DFT results

## wurtzite GaN, defect pair of a Ca atom occupying a Ga lattice site and an Al atom occupying a Ga lattice site, charge 0, spin 1/2, about C1 symmetry
HSE06 hybrid DFT results
summed spin population Σρ(Al): 0.00 electrons
summed spin population Σρ(Ca): 0.04 electrons
summed spin population Σρ(Ga): -0.02 electrons
summed spin population Σρ(N): 0.98 electrons

## Ru(10-10) with 6.5 Cl per nm² on its terrace, etch step *RuO3 + *Cl → RuO3Cl(g) (the Ru is an adatom, and takes Cl from the terrace), 0.92 nm² cell
r2SCAN+rVV10 results
remark: not checked against measurements; r2SCAN+rVV10's magnetism here may be an artefact
reaction energy with the adsorbed products as the final state: -0.62 eV
reaction energy to the adsorbed product in its lowest form found: -0.89 eV

## Y2Si2O7 (amorphous), one H2O molecule, at one cell's lowest site, centred 2.37 Å from the nearest atom of the undisturbed glass, closest contact H to O 1.75 Å
r2SCAN+rVV10 results
remark: not checked against measurements; a learned potential made the glass; for the intact gas, which may also react with the glass
E_sol (vs. free gas, < 0 if bound): -1.11 eV
zero-point energy correction to the solution energy: 0.13 eV

## isolated Cu atom on TiN(111) capped with a complete layer of F on the lattice sites of the next N layer, unreacted with the surface
DFT (PBEsol) results
remark: the same calculation in r2SCAN+rVV10 missed its lab check; the intact adatom is only metastable; an idealized termination
adatom adsorption energy vs. free atom, sign chosen so that positive means bound: 0.16 eV